Computed values

a Si dangling bond (backed by three C) with added F near the interface of SiO2 on 4H-SiC(1-100), 0.4 Å into the 4H-SiC from interface 2
functional: r2SCAN
remark: one site in one model; shallow levels aren't counted; a lower structure may be missing
most stable charge state from the VBM to the CBM of 4H-SiC: 0.00 e